{"formula": "(101) La4YGa5 surface", "sg": "P4/mmm", "case": "14.4-Å-thick slab", "xc": "r²SCAN+SOC", "electronic DOS in a window of about ±0.2 eV centered on the Fermi energy [states/eV per atom]": 0.653}
{"formula": "(11-20) Ga3N2P surface", "sg": "P3m1", "case": "5.1-Å-thick slab", "xc": "r2SCAN", "theoretical bandgap energy [eV]": 1.10}
{"formula": "(010) NaHgSe surface", "sg": "C2/m", "case": "10.7-Å-thick slab", "xc": "HSE12", "theoretical minimum vertical band gap [eV]": 2.801}
{"formula": "MgSnSi2O6", "sg": "C2/c", "xc": "SevenNet-l3i5 (machine-learned potential)", "mean atomic volume [Å³/atom]": 13.8}